Formula & Symmetry & System & Method & Remark & Energy to exchange two nearby atoms [eV] \\
\hline
Ba2Ti6O13 & C2/m & Ba and Ti on each other's sites, charge: 0 & r2SCAN+U & ends as another defect, in which an exchanged atom lies far from the site that it was given & 4.59 \\